* Ca23HgSn4O32 [No. 65]: r²SCANh computed band gap in the presence of spin-orbit coupling 3.65 eV, density 4.07 g/cm³, E_hull (compound itself excluded from the hull) 25 meV/atom
* TlHo3(AsO4)4 [No. 59]: HSE06 (remark: 4f levels left out) computed band gap in the presence of spin-orbit coupling 4.17 eV